First-principles data

Calculations on thermal ALD of NbSi2 on Si-terminated NbSi2(10-12) from NbCl5, then SiH3CH3 (doses: 10 Pa for 2 s then 100 Pa for 10 s, with 5 s purges) with a mean-field microkinetic model on rev-vdW-DF2 (worse than guessing on published processes) (remark: this model missed its lab check; some by-products' volatility is assumed; saturation is unsure, as dense layers rebuild the surface; etching, with solid C favoured; that may be false, as this functional puts deposition too far uphill; the amount may depend on the film's assumed reach) yield a net Nb loading per cycle at T = 300 °C of -5.0 atoms/nm² and a net Si loading per cycle at T = 300 °C of -10 atoms/nm².